Relaxed structures from a DFT study of Mg on Al's site at the As core of the 90° Shockley partial in AlAs (F-43m)

They can include metastable forms and reference structures, such as a clean host or a free molecule. Learned potentials proposed many of the starting structures, and made any amorphous part.

The defect in the dipole's cell (Al287As288Mg, charge -3), relaxed in r2SCAN:
576
Lattice="19.6482 -19.728 0.0167 22.0094 19.728 -0.0284 0 0 16.0645" pbc="T T T"
As 22.631 -13.56 0.008
As 10.985 -10.264 0.011
As 17.978 -10.267 0.007
As 24.897 -10.25 0.007
Al 20.3 -9.449 0.008
As 20.336 -6.989 0.013
As 27.228 -7.002 0.015
Al 22.657 -6.159 0.012
Al 29.538 -6.198 0.029
Al 8.608 -6.123 0.013
Al 15.714 -6.149 0.002
As 29.591 -3.761 0.042
As 8.515 -3.665 0.015
As 15.845 -3.692 0.001
As 22.772 -3.703 0.016
Al 3.811 -2.861 0.004
Al 18.208 -2.873 0.009
Al 25.096 -2.861 0.007
As 18.571 -0.431 0.004
As 25.404 -0.416 0.003
Al 1.101 0.416 0.006
Al 7.929 0.406 0.038
Al 20.894 0.417 -0.003
As 28.225 2.814 0.019
As 21.201 2.87 0.008
As 35.482 2.851 0.003
Al 23.541 3.699 0.01
Al 16.691 3.753 0.007
As 30.644 6.109 0.008
As 16.758 6.193 0.01
As 23.642 6.165 0.006
Al 19.056 7 0.005
Al 25.978 6.979 0.011
Al 32.979 6.965 -0.015
As 12.154 9.429 -0.008
As 26.002 9.449 -0.001
As 19.069 9.451 0.003
Al 14.455 10.232 0.026
Al 21.369 10.282 -0.005
Al 28.329 10.278 0.002
As 21.323 12.741 -0.016
As 28.298 12.747 -0.012
Al 16.714 13.493 -0.008
Al 23.629 13.567 -0.017
Al 18.876 16.832 -0.024
As 3.441 -0.413 0.069
Al 30.639 3.602 0.07
As 14.424 12.673 0.062
Al 31.904 -2.994 0.177
Al 13.972 0.615 0.258
As 32.384 -0.606 0.614
Al 11.648 0.608 1.365
As 34.709 -0.612 1.701
As 12.255 -3.574 1.861
As 10.967 2.935 1.926
As 16.98 -16.841 2.002
Al 19.285 -16.015 2.013
As 19.173 -13.556 2.013
As 26.065 -13.523 1.994
Al 14.488 -12.737 2.011
Al 21.482 -12.737 2.015
As 14.483 -10.257 2.011
As 21.447 -10.28 2.016
As 28.337 -10.275 2.004
Al 23.754 -9.451 2.018
Al 30.654 -9.514 2.016
Al 9.826 -9.4 2.025
Al 16.816 -9.439 2.017
As 30.64 -7.089 2.023
As 16.855 -6.972 2.025
As 23.776 -7.001 2.02
As 9.839 -6.903 2.019
Al 19.193 -6.159 2.023
Al 26.087 -6.191 2.018
Al 12.189 -6.059 1.952
As 5.031 -3.667 2.02
As 19.318 -3.699 2.033
As 26.158 -3.748 2.017
Al 35.12 -3.022 1.991
Al 21.66 -2.863 2.024
Al 28.46 -2.934 2.024
Al 14.699 -2.817 1.993
As 28.719 -0.532 1.965
As 21.961 -0.412 2.031
Al 17.542 0.403 2.045
Al 24.303 0.426 2.002
Al 39.353 0.433 1.976
As 4.225 2.872 1.997
As 17.771 2.863 2.015
As 24.69 2.876 2.022
Al 34.196 3.647 1.993
Al 20.077 3.697 2.02
Al 27.077 3.665 2.018
Al 6.487 3.758 1.965
Al 13.235 3.796 1.977
As 27.143 6.147 2.02
As 34.172 6.138 1.989
As 13.296 6.231 2.009
As 20.183 6.159 2.014
Al 8.714 7.017 1.963
Al 15.607 6.985 2.016
Al 22.496 6.993 2.013
Al 29.493 6.952 2.028
As 15.615 9.425 2.024
As 29.514 9.449 2.01
As 22.525 9.458 2.005
Al 17.91 10.251 2.012
Al 24.843 10.287 2.005
As 17.871 12.701 2.005
As 24.811 12.754 1.995
Al 20.156 13.547 1.995
Al 27.13 13.596 1.998
As 20.045 16.002 1.978
Al 22.327 16.848 1.978
As 22.018 19.304 1.989
Al 32.925 -6.275 2.111
Al 7.355 -2.788 2.057
As 15.265 -0.423 2.071
Al 4.645 0.426 2.052
As 31.839 2.885 2.091
As 32.861 -3.848 2.241
As 7.026 -0.339 2.179
Mg 31.021 0.462 2.492
As 11.792 -0.387 3.681
Al 35.712 0.408 3.794
Al 11.199 -2.758 3.931
As 38.118 -0.418 3.899
Al 27.691 0.364 3.927
As 20.444 -16.85 4.02
Al 22.742 -16.023 4.027
As 15.678 -13.563 4.014
As 22.629 -13.567 4.024
Al 18.001 -12.742 4.02
Al 24.927 -12.741 4.019
As 10.99 -10.262 4.03
As 17.979 -10.277 4.022
As 24.883 -10.293 4.024
Al 20.3 -9.456 4.024
Al 27.188 -9.493 4.018
Al 13.315 -9.397 4.013
As 27.179 -7.061 4.028
As 20.339 -6.996 4.027
As 13.335 -6.905 3.995
Al 29.496 -6.333 4.033
Al 22.656 -6.162 4.027
Al 15.695 -6.122 4.032
Al 8.682 -6.005 4.031
As 29.456 -3.927 4.023
As 36.281 -3.772 4.011
As 15.795 -3.655 4.046
As 22.773 -3.706 4.031
As 8.712 -3.487 4.038
Al 3.794 -2.872 4.021
Al 18.18 -2.856 4.04
Al 25.095 -2.879 4.024
As 3.456 -0.419 4.019
As 25.361 -0.424 4.028
Al 1.137 0.424 4.001
Al 14.089 0.391 4.047
As 28.241 2.813 4.036
As 14.323 2.863 3.972
As 21.207 2.874 4.032
As 35.453 2.864 3.971
As 7.562 3.016 4
Al 16.626 3.679 4.014
Al 23.544 3.707 4.025
Al 37.785 3.695 3.973
Al 9.864 3.787 3.955
As 16.726 6.136 4.02
As 9.857 6.231 3.966
As 23.651 6.176 4.022
Al 12.156 7.017 4.014
Al 19.031 6.966 4.02
Al 25.986 6.997 4.019
Al 32.989 6.97 4.004
As 12.15 9.449 4.023
As 19.058 9.422 4.015
As 26.024 9.475 4.013
Al 14.467 10.205 4.037
Al 21.359 10.264 4.014
Al 28.355 10.322 4.01
As 21.319 12.724 4.002
As 28.359 12.812 4.001
Al 16.718 13.504 4.015
Al 23.622 13.556 4.001
As 23.503 16.014 3.988
Al 18.873 16.857 3.966
As 18.551 -0.413 4.105
Al 20.888 0.42 4.066
Al 30.668 3.634 4.083
As 30.646 6.128 4.07
As 14.45 12.634 4.062
Al 31.665 -3.034 4.268
Al 8.045 0.617 4.274
As 31.107 -0.668 4.875
Al 10.364 0.606 5.387
As 34.821 -0.483 5.84
As 28.827 -0.634 5.862
Al 39.295 0.416 5.918
As 10.978 2.938 5.942
As 16.957 -16.853 6.012
Al 19.272 -16.028 6.026
As 19.164 -13.566 6.031
As 26.062 -13.523 6.043
Al 14.507 -12.727 6.023
Al 21.476 -12.745 6.034
As 14.49 -10.251 6.016
As 21.442 -10.286 6.035
As 28.338 -10.277 6.028
Al 23.749 -9.457 6.03
Al 9.827 -9.398 6.038
Al 16.823 -9.441 6.029
As 16.866 -6.978 6.027
As 23.77 -7.007 6.038
As 9.838 -6.903 6.037
Al 19.203 -6.161 6.036
Al 26.083 -6.213 6.04
Al 12.187 -6.059 6.024
As 26.138 -3.769 6.046
As 5.008 -3.7 6.022
As 19.335 -3.704 6.037
As 12.245 -3.571 6.027
Al 28.452 -3.05 6.035
Al 21.678 -2.867 6.046
Al 35.119 -2.945 5.999
Al 7.319 -2.807 6.03
As 4.216 2.877 6.026
As 17.744 2.862 6.033
As 24.689 2.884 6.036
Al 13.266 3.728 5.989
Al 20.064 3.69 6.034
Al 27.062 3.68 6.018
Al 34.272 3.684 6.02
Al 6.487 3.758 6.034
As 13.29 6.179 6.01
As 20.175 6.154 6.032
As 27.137 6.158 6.03
As 34.195 6.16 6.009
Al 8.716 7.01 5.987
Al 15.598 6.96 6.028
Al 22.491 6.985 6.029
Al 29.475 6.995 6.049
As 15.616 9.401 6.037
As 22.52 9.449 6.023
As 29.507 9.477 6.028
Al 17.91 10.236 6.021
Al 24.839 10.274 6.021
As 17.879 12.684 6.01
As 24.801 12.738 6.01
Al 20.157 13.554 6.004
Al 27.119 13.572 6.006
As 20.04 16.015 5.978
Al 22.324 16.857 5.989
As 22.008 19.316 5.966
Al 30.649 -9.5 6.051
As 30.641 -7.07 6.06
Al 32.952 -6.32 6.088
As 32.919 -3.897 6.143
Al 14.659 -2.794 6.074
As 6.751 -0.407 6.107
As 22.019 -0.419 6.059
Al 4.479 0.416 6.066
Al 17.368 0.416 6.098
Al 24.344 0.433 6.051
As 31.949 2.828 6.124
As 14.981 -0.348 6.199
Al 32.591 0.421 6.408
As 10.22 -0.403 7.686
Al 35.948 0.375 7.827
Al 10.833 -2.784 7.941
As 20.429 -16.853 8.038
Al 22.726 -16.022 8.045
As 15.676 -13.563 8.036
As 22.631 -13.56 8.043
Al 17.999 -12.739 8.041
Al 24.921 -12.695 8.037
As 10.988 -10.265 8.048
As 17.977 -10.272 8.042
As 24.898 -10.248 8.041
Al 13.322 -9.43 8.031
Al 20.301 -9.45 8.045
Al 27.211 -9.445 8.036
As 13.365 -6.953 8.01
As 20.342 -6.987 8.049
As 27.233 -6.996 8.049
Al 8.607 -6.123 8.049
Al 15.716 -6.149 8.039
As 36.282 -3.8 7.99
As 15.849 -3.691 8.038
Al 3.809 -2.861 8.038
As 18.582 -0.428 8.048
As 25.547 -0.417 8
As 38.268 -0.436 7.955
Al 1.094 0.416 8.042
Al 27.943 0.397 8.004
As 35.469 2.82 8.013
As 7.627 2.881 8.015
As 21.204 2.873 8.045
As 28.247 2.85 8.017
As 14.403 3.014 8.024
Al 23.544 3.703 8.047
Al 37.784 3.694 8.006
Al 9.882 3.77 7.958
Al 16.689 3.756 8.042
As 30.648 6.126 8.045
As 9.852 6.212 7.991
As 16.756 6.196 8.044
As 23.641 6.167 8.041
Al 12.159 6.988 8.02
Al 19.053 7.003 8.039
Al 25.978 6.974 8.044
Al 32.988 6.965 8.023
As 12.151 9.424 8.035
As 26.002 9.445 8.033
As 19.067 9.454 8.037
Al 14.466 10.19 8.047
Al 21.367 10.284 8.029
Al 28.327 10.28 8.041
As 21.321 12.743 8.019
As 28.296 12.748 8.024
Al 16.721 13.484 8.011
Al 23.627 13.568 8.017
As 23.51 16.028 8.003
Al 18.88 16.829 7.99
Al 22.665 -6.156 8.052
Al 29.548 -6.204 8.068
As 8.514 -3.666 8.051
As 22.795 -3.695 8.057
As 29.609 -3.748 8.067
Al 18.213 -2.87 8.051
Al 25.128 -2.864 8.062
As 3.436 -0.414 8.102
Al 7.93 0.406 8.074
Al 20.909 0.418 8.054
Al 30.643 3.635 8.085
As 14.448 12.618 8.069
Al 31.94 -3.027 8.194
Al 13.968 0.617 8.293
As 32.508 -0.626 8.618
Al 11.646 0.609 9.4
As 34.796 -0.631 9.721
As 12.254 -3.576 9.894
As 16.967 -16.851 10.037
Al 19.275 -16.02 10.047
As 19.17 -13.559 10.047
As 26.065 -13.52 10.029
Al 14.468 -12.773 10.047
Al 21.481 -12.734 10.049
As 14.474 -10.283 10.044
As 21.455 -10.274 10.05
As 28.335 -10.27 10.041
Al 12.188 -6.062 9.986
Al 35.139 -3.058 10.016
Al 14.698 -2.817 10.025
Al 24.422 0.412 10.043
Al 39.3 0.418 10.003
As 4.226 2.873 10.031
As 10.966 2.935 9.96
As 17.77 2.868 10.05
As 24.707 2.871 10.047
Al 34.171 3.562 10.027
Al 6.487 3.761 9.999
Al 13.234 3.796 10.011
As 27.148 6.136 10.048
As 34.147 6.075 10.02
As 13.296 6.23 10.045
As 20.181 6.164 10.048
Al 8.713 7.021 9.998
Al 22.494 6.995 10.049
As 29.514 9.445 10.046
As 22.522 9.46 10.04
Al 17.906 10.257 10.046
Al 24.841 10.285 10.039
As 17.863 12.709 10.039
As 24.808 12.753 10.029
Al 20.15 13.552 10.027
Al 27.127 13.597 10.032
As 20.031 16.008 10.009
Al 22.315 16.851 10.008
As 21.984 19.305 10.01
Al 16.809 -9.451 10.052
Al 30.646 -9.503 10.057
Al 9.827 -9.406 10.063
Al 23.764 -9.436 10.053
As 30.634 -7.074 10.073
As 16.857 -6.979 10.059
As 23.802 -6.981 10.056
As 9.839 -6.908 10.053
Al 32.948 -6.352 10.106
Al 19.197 -6.159 10.059
Al 26.117 -6.157 10.059
As 5.027 -3.666 10.055
As 19.336 -3.697 10.068
As 26.229 -3.703 10.066
Al 21.684 -2.858 10.066
Al 28.556 -2.899 10.092
Al 7.352 -2.788 10.091
As 15.262 -0.422 10.103
As 22.044 -0.41 10.056
As 28.863 -0.446 10.072
Al 4.64 0.426 10.086
Al 17.537 0.408 10.078
As 31.751 2.797 10.118
Al 20.078 3.703 10.055
Al 27.087 3.653 10.066
Al 29.494 6.949 10.073
Al 15.607 6.984 10.053
As 15.615 9.422 10.064
As 32.916 -3.955 10.19
As 7.022 -0.339 10.214
Al 31.16 0.382 10.364
As 11.789 -0.388 11.713
As 38.092 -0.418 11.946
Al 35.624 0.341 11.902
As 15.665 -13.587 12.049
Al 13.311 -9.408 12.044
As 13.334 -6.914 12.026
Al 11.196 -2.759 11.963
As 3.441 -0.418 12.046
Al 1.115 0.421 12.026
As 35.417 2.814 12.015
As 14.324 2.864 12.004
As 7.563 3.017 12.032
Al 16.625 3.684 12.049
Al 37.751 3.664 12.008
Al 9.864 3.79 11.988
As 9.858 6.234 11.999
Al 32.987 6.942 12.043
Al 12.156 7.022 12.047
As 19.053 9.429 12.05
As 26.024 9.469 12.042
Al 21.355 10.269 12.047
Al 28.354 10.32 12.044
As 21.311 12.729 12.036
As 28.357 12.811 12.033
Al 23.616 13.558 12.033
As 23.493 16.017 12.019
Al 18.862 16.867 12.005
As 20.442 -16.849 12.05
Al 22.74 -16.018 12.058
As 22.635 -13.559 12.055
Al 17.989 -12.752 12.053
Al 24.932 -12.725 12.052
As 10.99 -10.283 12.061
As 17.978 -10.284 12.054
As 24.899 -10.271 12.057
Al 20.301 -9.455 12.057
Al 27.204 -9.452 12.053
As 20.351 -6.993 12.059
As 27.218 -7.01 12.067
Al 22.672 -6.152 12.064
Al 29.526 -6.217 12.081
Al 15.693 -6.126 12.063
Al 8.68 -6.007 12.063
As 29.56 -3.789 12.11
As 36.269 -3.764 12.067
As 15.796 -3.658 12.075
As 22.812 -3.696 12.065
As 8.71 -3.489 12.069
Al 3.785 -2.87 12.053
Al 18.181 -2.855 12.066
Al 25.145 -2.857 12.085
As 18.564 -0.413 12.122
As 25.495 -0.415 12.072
Al 14.086 0.392 12.077
Al 20.908 0.418 12.073
As 28.227 2.824 12.094
As 21.215 2.873 12.057
Al 23.556 3.701 12.058
As 16.725 6.143 12.06
As 30.651 6.094 12.096
As 23.654 6.171 12.05
Al 19.029 6.972 12.054
Al 25.99 6.988 12.053
As 12.151 9.454 12.055
Al 14.467 10.212 12.078
As 14.445 12.638 12.107
Al 16.71 13.515 12.053
Al 31.842 -2.962 12.17
As 32.299 -0.627 12.158
Al 27.885 0.348 12.199
Al 30.632 3.588 12.163
Al 8.044 0.618 12.306
Al 10.364 0.607 13.418
As 16.95 -16.857 14.045
As 14.484 -10.265 14.047
Al 39.284 0.408 13.955
As 10.979 2.939 13.974
Al 13.268 3.729 14.02
As 34.183 6.122 14.048
As 13.291 6.18 14.04
Al 8.717 7.019 14.017
Al 24.839 10.272 14.05
As 24.799 12.737 14.038
Al 20.149 13.559 14.041
Al 27.117 13.572 14.036
As 20.029 16.019 14.018
Al 22.315 16.859 14.024
As 22.004 19.318 14.003
Al 19.264 -16.03 14.055
As 19.166 -13.565 14.061
As 26.064 -13.518 14.074
Al 14.492 -12.745 14.056
Al 21.478 -12.739 14.063
As 21.451 -10.278 14.066
As 28.342 -10.267 14.057
Al 30.65 -9.478 14.077
Al 9.827 -9.404 14.065
Al 16.818 -9.448 14.059
Al 23.76 -9.439 14.062
As 16.864 -6.983 14.056
As 23.796 -6.985 14.071
As 30.644 -7.048 14.088
As 9.838 -6.907 14.065
Al 32.945 -6.265 14.125
Al 19.2 -6.164 14.063
Al 26.111 -6.158 14.076
Al 12.185 -6.061 14.053
As 5.005 -3.699 14.051
As 19.333 -3.707 14.061
As 26.226 -3.714 14.092
As 12.244 -3.572 14.057
Al 21.676 -2.868 14.064
Al 35.121 -2.903 14.07
Al 7.317 -2.806 14.06
Al 14.658 -2.795 14.101
Al 28.529 -2.813 14.108
As 29.102 -0.462 14.131
As 34.91 -0.451 14.051
As 6.747 -0.407 14.135
As 22.015 -0.421 14.066
Al 4.474 0.416 14.092
Al 17.371 0.415 14.115
Al 24.344 0.42 14.055
As 4.216 2.879 14.056
As 17.747 2.861 14.061
As 24.691 2.877 14.069
Al 34.23 3.629 14.063
Al 20.067 3.688 14.06
Al 27.067 3.681 14.091
Al 6.487 3.761 14.064
As 20.177 6.153 14.06
As 27.137 6.16 14.067
Al 15.596 6.973 14.068
Al 22.493 6.983 14.058
Al 29.48 6.98 14.078
As 15.609 9.417 14.086
As 22.52 9.448 14.052
As 29.509 9.467 14.055
Al 17.906 10.244 14.058
As 17.87 12.691 14.05
As 32.907 -3.847 14.18
As 14.983 -0.349 14.225
As 31.91 2.75 14.163
Al 32.49 0.294 14.345
As 10.22 -0.402 15.716
As 13.363 -6.953 16.039
As 36.276 -3.797 16.049
Al 10.834 -2.783 15.97
As 38.312 -0.432 16.029
Al 27.784 0.334 15.981
Al 36.013 0.414 15.978
As 7.627 2.882 16.044
Al 37.789 3.711 16.037
Al 9.883 3.772 15.988
As 9.855 6.215 16.02
Al 12.161 6.992 16.048
As 23.512 16.027 16.032
As 20.429 -16.853 16.066
Al 22.726 -16.023 16.074
As 15.684 -13.549 16.067
Al 18.004 -12.732 16.07
Al 24.92 -12.696 16.067
Al 13.319 -9.429 16.058
Al 27.209 -9.446 16.065
As 14.404 3.013 16.055
